Computed values

crystal	space group	system	functional	remark	result
wurtzite GaN	P6₃mc, no. 186	Tiᵢ, charge +1, spin 3/2, about C3v symmetry, nucleus: Ga with 4 N at 1.92 to 2.04 Å and 1 Ti at 2.56 Å, 2.56 Å from the atom with the most spin, mean of 3 alike	PBEsol on HSE06 geometries	the ground state is unsure	C_Q(⁶⁹Ga) 24.2 MHz; integrated spin magnetization in the atom's Voronoi volume 0.057 electrons
In₂O₃ (Ia-3) at a substitutional W doping level of 1.9×10²¹/cm³ (6.25% of In positions)	-	periodic array of neutral dopants, site beside 6 O, at the undoped r2SCAN lattice, site symmetry 2, no spin-orbit coupling	r²SCAN	the same calculation in HSE06 missed its lab check; another form is close in energy, and other methods may prefer it	Fermi energy E_F above the valence-band maximum (VBM) 3.434 eV; increase in the optical absorption threshold energy 1.800 eV; conduction-electron optical mass m_opt 0.513 m0; unscreened plasma frequency 2.26 eV
a-InGaZnO (In:Ga:Zn = 1:2:1)	-	Ga atom (neighbours O at 1.85, 1.86 and 1.92 Å; nearest metal Zn at 2.85 Å; 1.82 Å from the defect) with the most spin in its sphere at an O vacancy (charge +1; the missing O was bonded to 2 Ga and 1 Zn; nearest metals Zn at 1.8 Å, Ga at 1.8 Å, Ga at 2.9 Å, Ga at 3.2 Å and Ga at 3.2 Å)	HSE06 on r2SCAN geometries	not checked against measurements; a learned potential made the glass; this method's Ga and In couplings were 30 to 70% too small in two measured radicals; the isotropic part lacks core polarization; this form is never the stable one in HSE06	⁶⁹Ga isotropic HFC constant 2255 MHz; smallest-magnitude principal value of the ⁶⁹Ga hyperfine tensor 2174 MHz; principal ⁶⁹Ga HFCC (middle in magnitude) 2174 MHz; ⁶⁹Ga hyperfine principal value (largest in magnitude) 2416 MHz
gas-phase dissociation AlH2(NHtBu) → AlH(NHtBu) + H	-	-	CCSD(T)//ωB97X-D3(BJ)	not checked against measurements	0 K bond dissociation energy 3.64 eV
tetragonal (P42/nmc) ZrO2 with Y on 12.5% of the cation sites and compensating vacancies on 3.12% of the O sites, with the dopants filling adjacent cation planes in turn, normal to the polar phase's a axis	-	stress-free, Zr28Y4O62 cell	LDA	-	direction-averaged optical permittivity 5.37
fluorinated wurtzite ZnO(10-10), with 11.9 F per nm²	-	surface Zn atom (bonded to 2 O and 2 F; 1.2 Å below the surface's top heavy atom; one of 4 alike)	HSE06 ΔSCF on r2SCAN+rVV10 geometries	its lab check passed, but had no case like this; the surface is metastable, as it has a lower form; its calibration, in a metal, may not carry over	vacuum-referenced Zn 2p3/2 core-level binding energy calibrated against one experimental peak 1028.40 eV
gaseous Ge(OMe)2	-	name: dimethoxogermanium	r2SCAN-D4//ωB97X-D3(BJ)	not checked against measurements	vertical ionization energy 9.41 eV; adiabatic ionisation potential (AIP) for forming the rearranged cation 8.82 eV; adiabatic electron affinity EA_ad 0.35 eV; vertical detachment energy of the anion 0.91 eV
4H-SiC	P63mc	Cl on C's site next to interstitial H, 4H polytype, charge -1, spin 1/2, on the hexagonal site of C, about C1 symmetry	r2SCAN on HSE06 geometries	-	summed spin population Σρ(C) 0.32 electrons; summed spin population Σρ(Cl) 0.02 electrons; summed spin population Σρ(H) 0.00 electrons; summed spin population Σρ(Si) 0.66 electrons